Calculated properties

1. gaseous MoCl4(NEtMe), name: tetrachloro(ethylmethylamido)molybdenum: G0W0@ωB97X-D3(BJ)//ωB97X-D3(BJ) (remark: not checked against measurements) binding energy of occupied level 19, counted from the highest, with levels of like energy grouped 17.3 eV, binding energy of occupied level 20, counted from the highest, with levels of like energy grouped 17.8 eV, binding energy of occupied level 21, counted from the highest, with levels of like energy grouped 20.8 eV, binding energy of occupied level 22, counted from the highest, with levels of like energy grouped 23.2 eV, binding energy of occupied level 23, counted from the highest, with levels of like energy grouped 23.8 eV, binding energy of occupied level 24, counted from the highest, with levels of like energy grouped 24.7 eV
2. gaseous Ru(allyl)I(CO)2, name: (allyl)dicarbonyliodoruthenium: G0W0@ωB97X-D3(BJ)//ωB97X-D3(BJ) (remark: not checked against measurements) binding energy of occupied level 19, counted from the highest, with levels of like energy grouped 35.2 eV
3. gaseous WCp(CO), name: carbonyl(cyclopentadienyl)tungsten: G0W0@ωB97X-D3(BJ)//ωB97X-D3(BJ) (remark: not checked against measurements; a ground state's spin is unsure) binding energy of occupied level 19, counted from the highest, with levels of like energy grouped 33.2 eV
4. gaseous Ru(CO)4(PMe3), name: tetracarbonyl(trimethylphosphine)ruthenium: G0W0@ωB97X-D3(BJ)//ωB97X-D3(BJ) (remark: not checked against measurements) binding energy of occupied level 19, counted from the highest, with levels of like energy grouped 34.0 eV
5. gaseous VCl3(OtBu), name: (tert-butoxo)trichlorovanadium: G0W0@ωB97X-D3(BJ)//ωB97X-D3(BJ) (remark: not checked against measurements) binding energy of occupied level 19, counted from the highest, with levels of like energy grouped 16.9 eV, binding energy of occupied level 20, counted from the highest, with levels of like energy grouped 19.3 eV, binding energy of occupied level 21, counted from the highest, with levels of like energy grouped 23.1 eV, binding energy of occupied level 22, counted from the highest, with levels of like energy grouped 24.4 eV, binding energy of occupied level 23, counted from the highest, with levels of like energy grouped 25.3 eV, binding energy of occupied level 24, counted from the highest, with levels of like energy grouped 31.2 eV
6. gaseous Ru(PhEt)(C4H6), name: (butadiene)(ethylbenzene)ruthenium: G0W0@ωB97X-D3(BJ)//ωB97X-D3(BJ) (remark: not checked against measurements) binding energy of occupied level 19, counted from the highest, with levels of like energy grouped 19.2 eV, binding energy of occupied level 20, counted from the highest, with levels of like energy grouped 19.8 eV, binding energy of occupied level 21, counted from the highest, with levels of like energy grouped 20.0 eV, binding energy of occupied level 22, counted from the highest, with levels of like energy grouped 20.9 eV, binding energy of occupied level 23, counted from the highest, with levels of like energy grouped 21.9 eV, binding energy of occupied level 24, counted from the highest, with levels of like energy grouped 23.4 eV
7. gaseous NbCl5(PMe3), name: pentachloro(trimethylphosphine)niobium: G0W0@ωB97X-D3(BJ)//ωB97X-D3(BJ) (remark: not checked against measurements) binding energy of occupied level 19, counted from the highest, with levels of like energy grouped 25.1 eV
8. gaseous Si(OH)(OtBu)2, name: bis(tert-butoxo)(hydroxo)silicon: G0W0@ωB97X-D3(BJ)//ωB97X-D3(BJ) (remark: not checked against measurements) binding energy of occupied level 19, counted from the highest, with levels of like energy grouped 17.8 eV, binding energy of occupied level 20, counted from the highest, with levels of like energy grouped 18.7 eV, binding energy of occupied level 21, counted from the highest, with levels of like energy grouped 19.6 eV, binding energy of occupied level 22, counted from the highest, with levels of like energy grouped 22.5 eV, binding energy of occupied level 23, counted from the highest, with levels of like energy grouped 25.0 eV, binding energy of occupied level 24, counted from the highest, with levels of like energy grouped 30.7 eV